Simulation summary

[HSE06+D3(BJ)] PdSnSe₄ (P2/m), sheet, layer count 2: calculated bandgap = 0.92 eV